First-principles data

| formula | symmetry | system | theory | mean atomic volume [Å3/atom] |
|---|---|---|---|---|
| MnFeCoNi | R3m | +4.5% (0001) biaxial strain | MEAM (force field) | 12.1 |
| CBrAs | R3m | -0.5% (0001) biaxial strain | PET-OMat-S+D3(BJ) (machine-learned potential) | 28.2 |